DFT results

Compound	Space group	Case	Theory	Density of states within about 0.4 eV of the Fermi level [states/eV per atom]
Ge3Si	R-3, No. 148	point defect As_Si, 1 in 16	r2SCAN+rVV10	0.183
intermetallic Sc4Rh2Ga	R-3m, No. 166	point defect Zn_Ga, 1 in 4	DFT (LDA)	0.719
TaWCo3	Cc	-	rev-vdW-DF2	0.873
intermetallic ZnGa3Al12	P4/mmm, No. 123	point defect V_Ga× (site 2 of 2), 32-atom cell	r2SCAN+SOC	0.382
intermetallic Ti3Hf	Cmcm, No. 63	-	SCAN+rVV10	1.139
intermetallic Sc5SnBi4	I4/m, No. 87	point defect Ag_Bi, 1 in 12	hybrid DFT (HSE06)	0.220
PtSeTe	P3m1	neutral Se vacancy (site 4 of 4), 36-atom cell	WC	0.385
strontium niobium titanium oxide (Sr3NbTi2O9)	P-3m1, No. 164	-	hybrid DFT (HSE06)	0.166